r2SCAN meta-GGA predicts that an H on metal at interstitial H (charge -1) in low-density a-InGaZnO4 (ρ = 5.24 g/cm³) (remark: such values missed their lab check, which had only other elements; a learned potential made the glass; some sites aren't minima in HSE06; some sites include a lasting rearrangement of the glass; most sites probably have a lower form) has a size of the quadrupole coupling C_Q of ²H (mean over the 4 sites where it's bonded to 2 In) of 0.051 MHz, a size of the quadrupole coupling C_Q of ²H (mean over the 4 sites where it's bonded to 1 In and 1 Zn) of 0.045 MHz and a size of the quadrupole coupling C_Q of ²H (mean over the 8 sites where it's bonded to 2 Zn) of 0.064 MHz.